First-principles data

Q: What does DFT (PBEsol) give for Mg on the Co site (MgCo) in PtCoO2 delafossite (substituted fraction x = 1/7)?
A: The density of states within about 0.4 eV of the Fermi energy is 0.533 states/eV per atom.

Task: estimate the HSE03 result for Mn on the Ti site (MnTi) in CsCl-type TiRu (doped with 25% manganese).
Answer: density of states within about 0.4 eV of the Fermi energy 0.346 states/eV per atom, degree of spin polarisation around EF 47.15 %, cell spin magnetic moment 3.585 μ_B and maximum atom-resolved spin moment 4.007 μ_B

Task: estimate the HSE06 hybrid DFT result for TiMoC (R3m).
Answer: density of states within about 0.4 eV of the Fermi energy 0.503 states/eV per atom

Task: estimate the HSEsol result for Ta on the Co site (TaCo) in Heusler TiCo2Al (doped with 25% tantalum).
Answer: density of states within about 0.4 eV of the Fermi energy 0.448 states/eV per atom, degree of spin polarisation around EF 2.52 %, cell spin magnetic moment 4.416 μ_B and maximum atom-resolved spin moment 2.061 μ_B

Task: estimate the MS0 result for Au2Zn3Sn2 (P6_3/mmc).
Answer: density of states within about 0.4 eV of the Fermi energy 0.312 states/eV per atom

Q: What does r2SCAN+D3(BJ)-ATM give for Te on the S site (TeS) in TaSn3SSe7 (P3m1) (substituted fraction x = 1/4)?
A: The density of states within about 0.4 eV of the Fermi energy is 0.194 states/eV per atom.

Task: estimate the DFT (PBEsol) result for ThCr2Si2-type BaRh2As2 (I4/mmm).
Answer: density of states within about 0.4 eV of the Fermi energy 0.651 states/eV per atom

Task: estimate the HSE06 hybrid DFT result for LiCu4Zn4 (I4/mmm).
Answer: density of states within about 0.4 eV of the Fermi energy 0.227 states/eV per atom

Task: estimate the OFR2 result for MgTaIr2 (P4/mmm).
Answer: density of states within about 0.4 eV of the Fermi energy 0.562 states/eV per atom

Q: What does HSE12 give for Ir on the Al site (IrAl) in Cr3Si-type triniobium aluminide (substituted fraction x = 1/8)?
A: The density of states within about 0.4 eV of the Fermi energy is 0.795 states/eV per atom.

Task: estimate the r2SCAN+rVV10 result for Ge substituting for Ga in Pt3GaO8 (R-3m) (1 in 4).
Answer: density of states within about 0.4 eV of the Fermi energy 0.555 states/eV per atom

Task: estimate the r2SCAN meta-GGA result for a neutral Mn-on-Ga antisite (MnGa) (6-fold site) in MnFe6Ga6 (Immm) (26-atom simulation cell).
Answer: density of states within about 0.4 eV of the Fermi energy 0.439 states/eV per atom, degree of spin polarisation around EF -20.07 %, cell spin magnetic moment 35.75 μ_B and maximum atom-resolved spin moment 3.829 μ_B

Q: What does optB88-vdW give for Fe on the Cr site (FeCr) in CrRu2Sn (R-3m) (substituted fraction x = 1/8) (remark: doubtful: the average over energy may be far from the value at the Fermi level itself, and can even change the other way)?
A: The density of states within about 0.4 eV of the Fermi energy is 0.513 states/eV per atom.

Task: estimate the DFT (PBEsol) result for RaWF6 (R-3m) (remark: doubtful: it relaxed to a cell whose proportions differ from the given one's by over 8%).
Answer: density of states within about 0.4 eV of the Fermi energy 1.048 states/eV per atom

Q: What does rev-vdW-DF2 give for Ir on the Si site (IrSi) in Y5Si3 (P6_3/mcm) (substituted fraction x = 1/12)?
A: The density of states within about 0.4 eV of the Fermi energy is 0.700 states/eV per atom.

Task: estimate the HSE06 hybrid DFT result for Si on the Ga site (SiGa) (next to 4 Cu, 9 Ga and 1 Sc) in ScCu5Ga7 (Cm) (substituted fraction x = 1/14).
Answer: density of states within about 0.4 eV of the Fermi energy 0.216 states/eV per atom

Task: estimate the r2SCAN meta-GGA result for As on the Ge site (AsGe) in TiMoSiGe (Pmm2) (substituted fraction x = 1/8).
Answer: density of states within about 0.4 eV of the Fermi energy 0.589 states/eV per atom

Task: estimate the rVV10 result for A15 Nb3Si.
Answer: density of states within about 0.4 eV of the Fermi energy 1.128 states/eV per atom

Task: estimate the DFT (PBEsol) result for Co substituting for Zr in Zr2Si (I4/mcm) (1 in 16).
Answer: density of states within about 0.4 eV of the Fermi energy 0.672 states/eV per atom, degree of spin polarisation around EF 0.14 %, cell spin magnetic moment 0.872 μ_B and maximum atom-resolved spin moment 0.738 μ_B

Task: estimate the DFT-LDA result for Re on the Si site (ReSi) in 1T-silicon ditelluride (substituted fraction x = 1/9).
Answer: density of states within about 0.4 eV of the Fermi energy 0.543 states/eV per atom

Q: What does r2SCAN+rVV10 give for Mn on the Co site (MnCo) in Co2HfSi2 (I4/mmm) (substituted fraction x = 1/10)?
A: The density of states within about 0.4 eV of the Fermi energy is 0.497 states/eV per atom.

Task: estimate the r2SCAN+SOC result for Zn on the Pt site (ZnPt) in RhPtSi (F-43m) (substituted fraction x = 1/8).
Answer: density of states within about 0.4 eV of the Fermi energy 0.264 states/eV per atom

Q: What does HISS give for Hf on the Sc site (HfSc) (8-fold site) in Sc4Pt2PdAg (R-3m) (substituted fraction x = 1/16)?
A: The density of states within about 0.4 eV of the Fermi energy is 0.469 states/eV per atom.

Task: estimate the HSE06 hybrid DFT result for a neutral vacancy on the Sn sublattice (VSn) in ordered In4.5Ga0.5Sn (P4/mmm) (24-atom simulation cell).
Answer: density of states within about 0.4 eV of the Fermi energy 0.435 states/eV per atom